Calculated properties

* hexagonal NTa (P6̄2m), under biaxial strain of +1.5% in the (101̄0) plane: PBE density of states within about 0.2 eV of the Fermi level 0.104 states/eV per atom, energy relative to the unstrained cell 9.713 meV/atom, mean in-plane stress, positive in tension 8.907 GPa
* orthorhombic CoRh (Cmmm): LDA density of states within about 0.2 eV of the Fermi level 1.998 states/eV per atom, mean Fermi velocity 2.767 10⁵ m/s, spin polarisation near the Fermi level -45.99 %, largest spin moment on one atom 1.621 μB